First-principles data

With PBE0, we obtain for Ga3Al5As4Sb4 [No. 156] a calculated widest gap near the Fermi level of 0.959 eV and a calculated gap between filled and empty levels of 0.959 eV.
With HSE06@PBE, we obtain for Al2PAs [No. 160] a calculated widest gap near the Fermi level of 2.039 eV and a calculated gap between filled and empty levels of 2.039 eV.